DFT results

Al$_2$RhRu$_2$Nb (110) [#99], film thickness 6.5 Å by r²SCAN -> workfunction 4.68 eV
ZnRuBaP (100) [#129], film thickness 5.9 Å by GGA-PBEsol -> workfunction 3.27 eV
AuPdYMg (110) [#216], film thickness 4.8 Å by r2SCAN+SOC -> workfunction 3.21 eV
Nb6WRh [I4/mmm], (100) surface, 9.1 Å film by rev-vdW-DF2 -> workfunction 4.73 eV
Au$_2$MnMg (110) [#225], film thickness 4.5 Å by r²SCAN -> workfunction 4.03 eV
NiAu, (001) film, about 14 Å thick, with Ag for the outermost Au by GGA-PBEsol -> workfunction 4.36 eV
Ag4Al [I4/m], (110) surface, 13.5 Å film by DFT-LDA -> workfunction 4.49 eV
Zr$_2$N (10$\bar{1}$0) [#164], film thickness 14.1 Å by DFT-LDA -> workfunction 2.52 eV